combined attack of H₃PO₄(aq) and H₃O⁺(aq) that cleaves the Si–N bond in silicon nitride modeled as the cluster Si(NHSiH₃)₃-NH₂, associative route in 1 M pre-associated etchant with 3 extra explicit solvent waters / LC-ωPBE-D3(BJ)/SMD//B3LYP-D4 (remark: this method missed its lab check; the change with temperature is unreliable; ωB97M-V's Si-N barriers are far below those from measured etch rates) / log10 of the Eyring rate constant per bond (s⁻¹) at 160 °C and 1 M preassociated etchant: 10.3
Si–Br bond-breaking reaction in water between H₃PO₄ and the Si(SiH₃)₃–Br cluster model of halogen-etched Si, associative pathway, 3 additional explicit waters, etchant concentration 1 mol/L / r²SCAN-D4/SMD//B3LYP-D4 (remark: this method missed its lab check; the change with temperature is unreliable) / log10(k_Eyring/s⁻¹) per bond at 80 °C with 1 mol/L etchant: 6.5 / log10(k_Eyring/s⁻¹) per bond at 160 °C with 1 mol/L etchant: 5.9
aqueous-phase silicon–oxygen bond scission by H₂F₃⁻ in silicon oxynitride modeled as the Si(NH₂)(OH)₂-OSiH₃ cluster, associative pathway, 3 additional explicit waters, etchant concentration 1 mol/L / LC-ωPBE-D3(BJ)/SMD//B3LYP-D4 (remark: this method missed its lab check; the change with temperature is unreliable; probably overstates the barrier, as another protonated group would leave first) / log10(k_Eyring/s⁻¹) per bond at 80 °C with 1 mol/L etchant: 6.3
the aqueous cleavage of the Si-O bond of SiF-O at a corner of the cube Si8O12, whose other corners bear H (a cluster model of SiO2) by acid hydrolysis with H3O⁺, 3 further explicit waters, etchant at 1 mol/L, associative path / LC-ωPBE-D3(BJ)/SMD//B3LYP-D4 (remark: this method missed its lab check; the change with temperature is unreliable; probably too high, as the hydronium must stay beside the bond) / log10(k_Eyring/s⁻¹) per bond at 80 °C with 1 mol/L etchant: -4.6 / log10(k_Eyring/s⁻¹) per bond at 160 °C with 1 mol/L etchant: -3.4
the aqueous oxidation of the Si-Si bond of SiH2F-SiH3 (a cluster model of silicon) by ClO⁻, 3 further explicit waters, etchant at 1 mol/L, multistep oxidation / ωB97M-V/C-PCM//B3LYP-D4 (remark: this method missed its lab check; the change with temperature is unreliable; rough, as its top isn't a saddle; only the oxidant's O transfer was searched, and its Cl transfer may be much faster) / log10(k_Eyring/s⁻¹) per bond at 80 °C with 1 mol/L etchant: 5.9
hydrolysis of the Si–N bond in the silicon nitride cluster model SiF₃-NHSi(NH₂)₃ by water in aqueous solution, pure water, 3 explicit water molecules added, via the associative pathway / ωB97M-V/C-PCM//B3LYP-D4 (remark: this method missed its lab check; the change with temperature is unreliable; ωB97M-V's Si-N barriers are far below those from measured etch rates) / log10 of the Eyring rate constant per bond (s⁻¹) in pure water at 80 °C: 4.2 / log10 of the Eyring rate constant per bond (s⁻¹) in pure water at 160 °C: 5.5
splitting of the Si–Si linkage in Si(SiH₃)₃-SiH₃ (a molecular model of silicon) by the combined action of HF and H₃O⁺ in water, direct reaction with 1 M pre-associated etchant without forming an adduct, 3 extra explicit solvent waters / r²SCAN-D4/SMD//B3LYP-D4 (remark: this method missed its lab check; the change with temperature is unreliable) / log10 of the Eyring rate constant per bond (s⁻¹) at 80 °C and 1 M preassociated etchant: -14.7
aqueous cleavage of the Si-O bond of Si(OH)3-OPO(OH)2 (a cluster model of phosphosilicate glass) by OH⁻ with N(CH3)4⁺, associative route in 1 M pre-associated etchant with 3 extra explicit solvent waters / PBE0-D3(BJ)/SMD//B3LYP-D4 (remark: this method missed its lab check; the change with temperature is unreliable) / log10 of the Eyring rate constant per bond (s⁻¹) at 80 °C and 1 M preassociated etchant: 4.5
the aqueous cleavage of the Si-N bond of Si(OH)3-NHSiH3 (a cluster model of silicon nitride) by F⁻, 2 further explicit waters, etchant at 1 mol/L, associative path / LC-ωPBE-D3(BJ)/SMD//B3LYP-D4 (remark: this method missed its lab check; the change with temperature is unreliable; ωB97M-V's Si-N barriers are far below those from measured etch rates) / log10(k_Eyring/s⁻¹) per bond at 80 °C with 1 mol/L etchant: 3.1
Ge–O scission by HF₂⁻(aq) in the Ge(OH)F₂-OSiH₃ cluster representing the oxide of SiGe, associative pathway, 3 additional explicit waters, etchant concentration 1 mol/L / r²SCAN-D4/SMD//B3LYP-D4 (remark: this method missed its lab check; the change with temperature is unreliable) / log10(k_Eyring/s⁻¹) per bond at 80 °C with 1 mol/L etchant: 5.9
the aqueous cleavage of the Si-N bond of Si(OH)3-NH2 (a cluster model of silicon nitride) by H3PO4, no further explicit waters, etchant at 1 mol/L, associative path / LC-ωPBE-D3(BJ)/SMD//B3LYP-D4 (remark: this method missed its lab check; the change with temperature is unreliable; ωB97M-V's Si-N barriers are far below those from measured etch rates) / log10(k_Eyring/s⁻¹) per bond at 80 °C with 1 mol/L etchant: 8.9 / log10(k_Eyring/s⁻¹) per bond at 160 °C with 1 mol/L etchant: 10.0
reaction in which H₃PO₄ cleaves the Mo–N bond of MoO₂(OH)-NHMoO₂OH, a model fragment of an oxidised molybdenum nitride surface, in an aqueous medium, 3 additional explicit water molecules, 1 M etchant, pathway in which the metal first binds the incoming group / LC-ωPBE-D3(BJ)/SMD//B3LYP-D4 (remark: this method missed its lab check; the change with temperature is unreliable; rough, as its top isn't a saddle; the metal has fewer neighbors than in many solids, so may react far more easily than its film; the metal may hold too few waters; ωB97M-V's barriers on metals are below measured ones; forms with a further bridge, which can be much lower, were left out) / log10(k_Eyring/s⁻¹) per bond at 80 °C with 1 mol/L etchant: 9.6 / log10(k_Eyring/s⁻¹) per bond at 160 °C with 1 mol/L etchant: 10.2